First-principles data

1. tetragonal strontium selenate(001) surface [I41/a, #88], 12.1 Å thick film: LDA EA 3.8 eV
2. monoclinic Al6PAs5(100) surface [C2, #5], 6.0 Å thick film: HISS IP 6.2 eV
3. trigonal palladium tin phosphide (Pd6Sn2P) [P31m, #157], neutral C(i) center, 27 atoms per supercell, pure elements as reference: rev-vdW-DF2 (remark: doubtful: it includes the strain energy of another functional's geometry) defect formation energy 3.9 eV
4. monoclinic lanthanum bismuth oxide (LaBiO3) [P21/c, #14], (010)-oriented surface, 12.7 Å thick film: HISS+SOC (remark: doubtful: the cells may differ in a second way, such as a distortion that only some of them made, so their differences needn't come from the stated change) calculated band gap E_g 3.6 eV
5. monoclinic Sr6S5Se(010) surface [C2/m, #12], 12.7 Å thick film: r2SCAN EA 1.6 eV
6. orthorhombic Ga2BAs2Sb [Imm2, #44]: HSE06 isotropic shear modulus μ (Hill approximation) 58.10 GPa, Young's modulus E in the Hill approximation 140.8 GPa, Hill-averaged Poisson ratio 0.212, aggregate compressional wave velocity V_P 5.359 km/s, S-wave velocity of the polycrystalline material 3.240 km/s, Debye temperature from elastic constants 385.9 K
7. monoclinic Cd3MgSSe3 [Cm, #8]: LDA hole effective mass m_h* harmonically averaged over directions 0.254 m_e
8. tetragonal TiRh2Sn intermetallic [I4/mmm, #139], W(Ti) center, 1 in every 8 substituted: LDA (remark: doubtful: it includes the strain energy of another functional's geometry) energy of substitution 2.6 eV
9. alpha-dimagnesium tricarbide, Bi(Mg) center, 1 in every 16 substituted: HSE06 calculated max. energy gap near E_F 1.242 eV, calculated energy of the lowest unoccupied state relative to the highest occupied state 0.000 eV
10. layered perovskite dipotassium nickel tetrafluoride(001) surface, 6.5 Å thick film: HSE06 (remark: not the ground state) EA 0.6 eV
11. orthorhombic strontium tin oxide [Pnma, #62], H(O) center (4-fold site), 1 in every 24 substituted: r2SCAN cell length a 5.775 Å, unit-cell parameter b 8.102 Å, unit-cell edge length c 5.752 Å, avg. dopant–NN distance (2 neighbors) 2.079 Å, atomic volume change ΔΩ/Ω_0 1.518 %
12. tetragonal MoRh2Co intermetallic [I4/mmm, #139], (100)-oriented surface, 5.6 Å thick film: PET-OMat-S (machine-learned potential) E_surf 2.6 J m-2
13. cubic Ir4WMo3Zr4Hf4 [P-43m, #215]: PBEsol density of states N(E) averaged over approximately E_F ± 0.4 eV 0.766 states/eV per atom, excess enthalpy over a mechanical mixture of F-43m HfZrMoIr and F-43m HfZrWIr 0.214 meV per atom
14. Ti3Co2Cu [P-3m1]: EAM (force field) bulk modulus 124 GPa
15. Ba3Sc2NbO9 [P-3m1], neutral Sc vacancy, 30-atom cell: PBEsol density of states N(E) averaged over approximately E_F ± 0.4 eV 0.877 states/eV per atom
16. Ag2PdSn [P-6m2], In substituting for Pd, 1 in 9: vdW-DF2 (remark: doubtful) density of states N(E) averaged over approximately E_F ± 0.4 eV 0.462 states/eV per atom
17. SnMoO4 [I41md], W substituting for Mo, 1 in 4: r²SCAN+D3(BJ) (remark: not the ground state) spin polarization around the Fermi energy 94.71 %, total magnetic moment per cell 8 μB, largest local spin magnetic moment μ_spin 1.620 μB
18. monoclinic Sr3In4Al2 intermetallic [C2/m, #12], (010)-oriented surface, 9.7 Å thick film: vdW-DF WF 3.1 eV
19. Ta3Nb8 [C2/m]: PBEsol softest optical mode frequency at q = 0 (negative if unstable) 91.49 cm⁻¹
20. Mg2Zn2CdSe4Te [Cm]: r2SCAN calculated band gap E_g 1.1 eV
21. Sr2Zn2In3Ga3 [C2]: r2SCAN heat of formation -0.4 eV per atom
22. FeSi [Pm-3m], (110) surface, 17.4 Å film: rMS-RPBEl density of states N(E) averaged over approximately E_F ± 0.2 eV 0.246 states/eV per atom
23. tetragonal Ta4NbW intermetallic [P4/mmm, #123]: OFR2 density of states N(E) averaged over approximately E_F ± 0.2 eV 1.147 states/eV per atom
24. trigonal magnesium cadmium zinc oxide (Mg3CdZn4O8) [P3m1, #156], neutral V(Mg) center (site 1 of 3), 48-atom supercell: r2SCAN avg. 1NN radial relaxation around the defect (+ outward, − inward) 0.391 Å, maximum atomic displacement in the host lattice 0.573 Å
25. orthorhombic elemental sulfur [P212121, #19], neutral V(S) center (site 2 of 4), 32 atoms per supercell, pure elements as reference: PBEsol+D3(BJ) (remark: doubtful: it includes the strain energy of another functional's geometry) defect formation energy 0.3 eV
26. monoclinic Sc3Au2Al2Zn2 intermetallic [Cm, #8]: PBEsol (remark: doubtful: the cell and its end members may not have kept one structure) excess enthalpy over a mechanical mixture of C2/m Sc3Au2Zn4 and C2/m Sc3Au2Al4 -7.028 meV per atom
27. hexagonal titanium palladium germanide (TiPdGe) [P-6m2, #187], neutral Ti(Ge) center, 36-atom supercell: revTPSS density of states N(E) averaged over approximately E_F ± 0.4 eV 0.736 states/eV per atom
28. Ca2Mn2O2SSe [P1], Fe substituting for Mn (9-fold site), 1 in 8: DD-RSH-CAM calculated max. energy gap near E_F 3.635 eV, calculated energy of the lowest unoccupied state relative to the highest occupied state 3.635 eV, total magnetic moment per cell 1 μB, largest local spin magnetic moment μ_spin 4.270 μB
29. B6PAs3Sb2 [P3m1], Bi substituting for As (site 1 of 3), 1 in 12: HSE06 calculated max. energy gap near E_F 1.079 eV, calculated energy of the lowest unoccupied state relative to the highest occupied state 1.079 eV
30. MgAg2TiSe4 [I-4], (100) surface, 14.8 Å film: HSE06 IP 6.6 eV
31. CdZn5O6 [Cm], N substituting for O (site 5 of 6), 8.33% N: TPSSh total magnetic moment per cell 1 μB, largest local spin magnetic moment μ_spin 0.431 μB
32. VPd intermetallic, (001) thin film, thickness of about 12 Å, with substitution of the outermost Pd by Ni: PBEsol density of states N(E) averaged over approximately E_F ± 0.2 eV 1.266 states/eV per atom